Calculated properties

| Formula | System | Method | WBI(Ta–O_leaving) | IAO net charge q(Ta) of the central atom [e] | IAO atomic charge on the departing O atom [e] |
|---|---|---|---|---|---|
| hydrolysis TS of the Ta-O bond in the Ta2O5 cluster model TaO(OH)2-OTaO(OH)2, solvated in water | 3 further explicit waters, in pure water, hydrolysis; at this point: Ta-O breaks and H transfer | ωB97M-V/SMD//B3LYP-D4 | 0.09 | 1.92 | -0.81 |